Simulation summary

crystal, space group, theory, formation energy [eV per atom]
Mg2AgInSe4, I-42m, hybrid DFT (HSE06), -1.0
BeHg3Te4, P-43m, DFT (r2SCAN), -0.2
YMo₃WCu₃O₁₂, "R-3, rhombohedral", hybrid DFT (HSE06), -1.6
LaYMo2N6, Pm, DFT (PBEsol), -1.0